First-principles data

r²SCAN run on Ni3Pt3Ga2 (Pmmm) finished: intraband plasma frequency = 3.81 eV, rms band velocity at the Fermi level = 4.06 ×10⁵ m/s, electrical resistivity times electron MFP = 14.9 ×10⁻¹⁶ Ω m², plasma frequency along the direction where it is lowest = 3.61 eV, largest intraband plasma frequency = 4.08 eV, resistivity scaling figure of merit ρλ for the best axis = 13.9 ×10⁻¹⁶ Ω m²
HSE06 run on Rb2MnI2Cl4 (I4/mmm) finished: theoretical min. direct gap = 1.17 eV